1. the aqueous cleavage of the Si-N bond of Si(OH)3-NHSiH3 (a cluster model of silicon nitride) by water (helped by F⁻), 3 further explicit waters, etchant at 1 mol/L, direct path with no adduct: PBE0-D3(BJ)/SMD//B3LYP-D4 (remark: this method missed its lab check; ωB97M-V's Si-N barriers are far below those from measured etch rates) Gibbs energy barrier at 25 °C (largest rise from the reactants or any minimum reached first) 75.6 kJ/mol, log10 of the Eyring rate per bond in s⁻¹ (25 °C, 1 mol/L of etchant) -0.5
2. a-InGaZnO4 model prepared by cooling at 270 K/ps, In atom (bonded to 6 O; 3.83 Å from the defect) at an O vacancy holding one H (charge +1; as H on metal; the missing O was bonded to 1 In, 1 Ga and 2 Zn; nearest metals Ga at 1.9 Å, Zn at 2.0 Å, In at 2.1 Å, Zn at 2.6 Å and Ga at 3.5 Å): r2SCAN (remark: such values missed their lab check, which had only other elements; a learned potential made the glass) quadrupole coupling C_Q of ¹¹⁵In -219 MHz, field-gradient asymmetry η 0.85
3. a-HfO2 slab with 6.7 surface OH per nm², inhibitor layer of CF3COOH (bound by CF3COOH + OH* → C2O2F3* + H2O), slab cell with a surface area of 1.19 nm²: ωB97M-V//r2SCAN+rVV10 (remark: r2SCAN+rVV10 missed its lab check on layers' densities and losses; one patch of a glass that a learned potential made) reaction energy per added molecule (from 0 to 0.8 per nm²) -0.93 eV, reaction energy per added molecule (from 0.8 to 1.7 per nm²) -1.04 eV, reaction energy per added molecule (from 1.7 to 2.5 per nm²) -0.72 eV, reaction energy per added molecule (from 2.5 to 3.3 per nm²) -0.57 eV, reaction energy per added molecule (from 3.3 to 4.2 per nm²) -0.19 eV, reaction energy per added molecule (from 4.2 to 5 per nm²) 0.19 eV
4. F-Si(100) surface (2×1, 1 F on each dimer atom), etch step (*Si)2(*SiF)SiF + HF(g) → (*Si)2SiF2 + *SiHF (HF breaking the Si-Si dimer bond; biaxially strained by +2%), 1.23 nm² slab model: RPBE//r2SCAN+rVV10 (remark: not checked against measurements) adsorption energy before reaction (negative if bound) 0.06 eV, reaction energy (from the separated reactants to the product) -1.05 eV